Simulation summary

With PBEsol, we obtain for a neutral Sc-on-Ir antisite (Sc_Ir) in Sc2IrCu (Fm-3m, no. 225) (32-atom supercell) a density of states within about 0.4 eV of the Fermi level of 0.647 states/eV per atom.